DFT results

With PBEsol on r2SCAN+rVV10 geometries, we obtain for a free-standing (112) film of 8 cation layers cut from tetragonal (P42/nmc) HfO2 (indexed on a 3.6 × 3.6 × 5.2 Å cell, with 1 H2O taken up on each face per 36 Å² cell) (remark: the same calculation in r2SCAN+rVV10 missed its lab check; the bare film is only metastable; it may have no barrier to the lower form; only metastable) a total-energy change on adsorption per H$_2$O added to the pristine slab (negative if stabilizing) of -2.479 eV.
With ωB97M-V/C-PCM//B3LYP-D4 with no outer waters and a literature proton hydration energy, we obtain for the ionization equilibrium [Fe(CH$_3$N$_5$)$_2$(OH)$_2$(H$_2$O)$_2$]⁺ ⇌ H⁺ + [Fe(CH$_2$N$_5$)(CH$_3$N$_5$)(OH)$_2$(H$_2$O)$_2$] in aqueous media (ligand, in any protonation state: 5-aminotetrazolate) (remark: the same calculation in ωB97M-V/SMD missed its lab check) an acid ionization constant (pK_a) at 25 °C of 2.8.
With DFT (r2SCAN), we obtain for a Ga atom (bonded to 4 O; 3.98 Å from the defect) at an O vacancy (charge +2; the missing O was bonded to 4 In; nearest metals In at 2.2 Å, In at 2.6 Å, In at 2.7 Å, In at 3.1 Å and In at 3.6 Å) in amorphous multicomponent oxide with In, Ga and Zn cations in a mole ratio of 3:1:1 (remark: such values missed their lab check; a learned potential made the glass) a gallium-71 quadrupolar coupling C_Q of -23.2 MHz and an EFG asymmetry parameter η of 0.84.
With DFT (r2SCAN), we obtain for interstitial hydrogen in amorphous indium tungsten oxide (In:W = 14:1) (q = +1, O–H group with O–In = 2.14, 2.27, 2.31 Å and H···O = 1.64 Å to the next O) (remark: a learned potential made the glass; this method's wavenumbers just missed their lab check) an O-H stretching mode frequency (harmonic) of 3288 cm⁻¹, an interatomic distance of the O–H bond of 0.985 Å and a net charge on H by Bader partitioning of 0.63 e.